We ran rVV10 on a sheet of PbSe (lead monoselenide) (uniaxial strain εyy = +0.5%, y in-plane and ⊥ shortest lattice vector) and found that its E_vac − E_CBM is 3.46 eV.
When Ga4Se3S in P3m1, No. 156 (+1.2% shear deformation between [11-20] and [0001]) is calculated with r2SCAN+D3(BJ), the CBM effective mass is 0.20 m₀.